Calculated properties

We ran DFT (r2SCAN) on Pt6CrTa (P-6m2) (remark: doubtful: two programs disagree under PBEsol) and found that its total magnetic moment per atom is 0.4 Bohr magnetons per atom.
When In4NP2As (Pm) (under biaxial strain of -1% in the (100) plane) is calculated with GFN1-xTB (tight binding), the volume is 24 Å³/atom.
We ran DFT (r2SCAN) on rhombohedral CuLaO3 and found that its electronic density of states near the Fermi level (within about 0.2 eV) is 0.251 states/eV per atom.
We ran LAK on Sr2CaSnO (P4/mmm) and found that its volume is 26 Å³/atom.
We ran HISS on Pb4GeS2Se3 (R-3m) (-0.5% biaxial strain in the (11-20) plane) and found that its computed lowest direct band-gap energy E_dir is 0.808 eV.
When Zr2SrBaO6 (R3m) is calculated with SevenNet-0 (machine-learned potential), the frequency of the lowest Γ-point optical mode (negative values denote imaginary frequencies) is -125.1 cm⁻¹.
When Pd2Ni2Fe7Mn3 (P4mm) is calculated with DFT-PBEsol (remark: doubtful), the volume is 11 Å³/atom.
We ran DFT (r2SCAN) on NiTa2As (P21/m) and found that its minimum first-shell distance around Ta is 2.575 Å and its longest Ta–X distance (X = first-shell neighbor) is 3.105 Å.
When CB4Cl6O (R3m) is calculated with DFT (LDA), the direction-averaged hole mass mh (harmonic mean) is 4.615 mₑ.
When BaCaCd4As4 (Cmmm) is calculated with CAM-B3LYP, the computed lowest direct band-gap energy E_dir is 2.253 eV and the median of the optical transition energies is 5.412 eV.
When GaWP (C2) (under biaxial strain of +4.5% in the (001) plane) is calculated with optB88-vdW, the electronic density of states near the Fermi level (within about 0.2 eV) is 0.341 states/eV per atom.
We ran DFT-PBEsol on GaIn2S (Cmcm) (under biaxial strain of -3% in the (010) plane) and found that its electronic density of states near the Fermi level (within about 0.2 eV) is 0.370 states/eV per atom and its average in-plane normal stress (+ tensile, − compressive) is -2.094 GPa.